Computed values

r2SCAN gives the 99Ru Mössbauer spectrum of tetragonal Sr8Cr3RuO16 in #97 a Ru isomer shift δ (vs. Ru metal) of 0.01 mm/s, a Ru quadrupole coupling constant of 0.22 mm/s, a ruthenium electric field gradient (V_zz) of 2.79 ×10²¹ V/m² and a quadrupole asymmetry parameter for ruthenium of 0.01.
r2SCAN predicts that orthorhombic Cu4ZnAl3 in #51 has a V/N of 12.8 A^3/atom.
r²SCAN+rVV10 predicts that monoclinic (ClO2)BF4 in #9 has a theoretical band gap of 2.58 eV.
r²SCAN+U+rVV10 gives triclinic C2H18CoN2O12S2 in #2 a theoretical direct band gap of 3.89 eV.
r²SCAN+rVV10 predicts that triclinic C12H15F3N4O2Sn in #2 has an enthalpy of formation of -0.44 eV/atom.
r2SCAN gives tetragonal LaNiRuP2 in #119 a shear elastic modulus of 42.6 GPa, an E-modulus of 114 GPa, a Poisson's ratio ν of 0.34, a mass density of 7.00 g/cm3, an inverse volume compressibility of 117 GPa and a universal anisotropic index of 0.68.
r2SCAN predicts that Mg2AgAu4Zn in P4/mmm has a (ρλ)_max (worst transport axis) of 11.9 ×10⁻¹⁶ Ω m².
r2SCAN predicts that orthorhombic Sr2Ni3Ge5 in #72 has an imaginary dielectric function ε_2 (interband only) at 3 eV of 11 and an imaginary dielectric function ε_2 (interband only) at 5 eV of 8.5.
r2SCAN gives monoclinic Y3Zn2In2 in #12 an imaginary dielectric function ε_2 (interband only) at 3 eV of 9.2 and an imaginary dielectric function ε_2 (interband only) at 5 eV of 9.6.
r2SCAN predicts that orthorhombic CoNiPt in #44 has a mean atoms-in-molecules (AIM) charge on Co of 0.46 e, a mean atoms-in-molecules (AIM) charge on Ni of 0.18 e and a mean atoms-in-molecules (AIM) charge on Pt of -0.64 e.
r2SCAN gives tetragonal Ti2P in #139 an enthalpy of formation of -1.14 eV/atom.
r2SCAN gives tetragonal Ca2PdPt3Ge4 in #115 a shear elastic modulus of 26.7 GPa, an E-modulus of 74.5 GPa, a Poisson's ratio ν of 0.39, a mass density of 9.40 g/cm3, an inverse volume compressibility of 114 GPa and a universal anisotropic index of 1.4.